a single Zn adatom at a close-packed step of V(110) | GGA-PBEsol | distance to the nearest V atom (at the step's foot) 2.51 Å | Bader charge (at the step's foot) -0.38 e | magnitude of its Hirshfeld spin moment (at the step's foot) 0.00 μB